Q: What does r²SCAN+rVV10 give for trimethoxy(propyl)silane adsorbed on clean (111) facet of Pt (1.07 nm² cell) (remark: its electronic state is in doubt)?
A: The shortest adsorbate–surface O–Pt distance (O of the adsorbate, Pt of the surface) is 2.37 Å and the net Bader charge on the adsorbed molecule is 0.09 e.